r2SCAN+rVV10 gives the band of the antisymmetric N-H stretch of hydrogen-bonded NH2 bonded to Si (one mode per cell) at the reacting site after the step N-H* + MoF6 → N-MoF5* + HF on β-Si3N4(0001) (NH2: 6.0 nm⁻², NH: 6.0 nm⁻²) (cell area 1.5 nm²) (remark: not checked against measurements; the product may have lower forms) an IIR per cell (E ⊥ surface) of 11 km/mol.